* CsScMnI6 [P312], -3% biaxial strain in the (0001) plane: DFT-PBEsol largest spin moment on one atom 4.294 μB, magnetocrystalline anisotropy (positive for an easy axis) -0.002 meV/atom, magnetocrystalline anisotropy per volume (positive for an easy axis) -0.008 MJ/m³, orbital moment of the most magnetic element 0.030 μB, energy relative to the unstrained cell 5.795 meV/atom, mean in-plane stress, positive in tension -0.706 GPa
* tetragonal Al2Ni5Ti3 [P4/mmm, tetragonal]: SevenNet-0 (machine-learned potential) (remark: without LO-TO splitting) top optical phonon 281 cm⁻¹
* LiSb3O4F2 [Amm2]: DFT-PBEsol calculated smallest direct gap 2.599 eV
* rhombohedral BiGaC [R-3m, rhombohedral]: DFT (LDA) density of states within about 0.2 eV of the Fermi level 0.484 states/eV per atom